Calculated properties

Ag2GeS3 [Cc]
functional: DFT-r2SCAN
remark: doubtful: it includes the strain energy of another functional's geometry
energy relative to the Imm2 ordering: -20.91 meV per atom

Hg3S2Te [Cc, #9], atomic ordering with Cc symmetry
functional: PET-OMat-S (machine-learned potential)
energy relative to the Imm2 ordering: -2.181 meV per atom

Pb4Se3Te [P2/c]
functional: MACE-MPA-0 (machine-learned potential)
energy relative to the Imm2 ordering: -9.670 meV per atom

CsRbCd2SbAs [P1, #1]
functional: DFT-r2SCAN
energy relative to the Imm2 ordering: 0.311 meV per atom

LiGe2P3 [Cc, #9]
functional: DFT-HSE06
remark: doubtful: it includes the strain energy of another functional's geometry
energy relative to the Imm2 ordering: -2.634 meV per atom

Nb2W2CN2 [C2, #5], atomic ordering with C2 symmetry
functional: DFT-HSE06
remark: doubtful: it includes the strain energy of another functional's geometry
energy relative to the Imm2 ordering: -13.03 meV per atom

ZrTiAs2Se2 [C2/m]
functional: TPSS
remark: doubtful: it includes the strain energy of another functional's geometry
energy relative to the Imm2 ordering: 1.317 meV per atom

Ag3Pd5 [C2/m, #12], ordered C2/m structure with 54% unlike-atom pairs
functional: EAM (force field)
energy relative to the Imm2 ordering: -1.646 meV per atom